Calculated properties

According to r²SCAN, F-terminated diamond(110) with a TiRu overlayer has an interface energy of -4.94 J/m².
According to r²SCAN with HSE06 band edges, the a-SiO<sub>2</sub>/Pd<sub>3</sub>Ta interface (remark: a learned potential made the glass; doubtful) has a hole barrier of 4.858 eV.